First-principles data

Task: estimate the LDA result for GePbCSn (P-4m2) (remark: doubtful: it includes the strain energy of another functional's geometry).
Answer: E_form 0.82 eV per atom

Task: estimate the PBEsol result for Rb2MgI4 (I4/mmm).
Answer: E_form -1.46 eV per atom

Task: estimate the vdW-DF-cx result for Au6LiAg (Cmmm).
Answer: E_form -0.17 eV per atom

Q: What does r2SCAN give for CaSn2 (Cmcm)?
A: The E_form is -0.43 eV per atom.